| compound | system | theory | remark | nearest-neighbor distance of Ni [Å] |
|---|---|---|---|---|
| additional Ni atom in carbon-doped oxide (SiCOH) with one methyl per Si atom | charge +2, mean over cells' lowest sites | DFT-r2SCAN | this method missed its lab check; the glass is a bond-switching model | 1.99 |